First-principles data

Task: estimate the rev-vdW-DF2 result for NbWS₄ [Pm].
Answer: E_f -1.17 eV/atom

Task: estimate the DFT (LDA) result for Cu₇Ni [Fm3̄m].
Answer: N(E) within ~0.4 eV of E_F 0.356 states/eV per atom

Task: estimate the DFT (r2SCAN) result for SnGe4Si [Imm2].
Answer: calculated widest DOS gap near the Fermi level E_F 0.210 eV and calculated gap between the highest occupied and lowest unoccupied levels 0.210 eV

Task: estimate the MACE-MPA-0 (machine-learned potential) result for Fe3NiB2 [Fmm2].
Answer: Hill shear modulus 128.0 GPa, modulus of elasticity (Hill average) 322.5 GPa, ν_H 0.260, polycrystalline longitudinal elastic wave velocity v_l 7.181 km s⁻¹, polycrystalline transverse sound velocity 4.090 km s⁻¹ and elastic Debye temperature θ_D 651.5 K

Task: estimate the revPBE+D3(BJ) result for a neutral arsenic-on-gallium antisite (AsGa) (next to 2 As and 2 P) in Ga₂Al₃P₃As₂ [Cm] (30-atom simulation cell, with respect to the elemental phases) (remark: doubtful: it includes the strain energy of another functional's geometry).
Answer: formation energy E_f 2.23 eV

Q: What does DFT (r2SCAN) give for HPbOBr [Pnma]?
A: The volume per atom is 19.2 Å^3/atom.

Q: What does DFT (r2SCAN) give for rock-salt ZrN(001) [Fm3̄m] (11.4 Å thick)?
A: The surface energy γ is 1.54 J m-2.

Q: What does DFT (LDA) give for a sheet of BiSbTe3 [P21/m] (1 layer)?
A: The IP is 5.31 eV.